Simulation summary

## Bi₂O₆Sr [P-31m]
hybrid DFT (HSE06) results
κph at 300 K along the most thermally conductive direction, from the BTE at the HSE06 level: 7.65 W m⁻¹ K⁻¹